Calculated properties

| Formula | Case | Functional | Remark | Calculated bandgap shift caused solely by the dopants' lattice strain [eV] |
|---|---|---|---|---|
| GaSb (F-43m) at a substitutional Ge doping level of 5.5×10²⁰ cm⁻³ (Sb-site dopant fraction x = 3.12%) | periodic doping with neutral atoms, cell held at the pristine r2SCAN+rVV10 size and shape | r²SCAN | not checked against measurements | 0.055 |
| Si (Fd-3m) with V on 0.781% of the Si sites (3.9×10²⁰ cm⁻³) | periodic array of neutral dopants, at the undoped r2SCAN lattice | r²SCAN | not checked against measurements | 0.004 |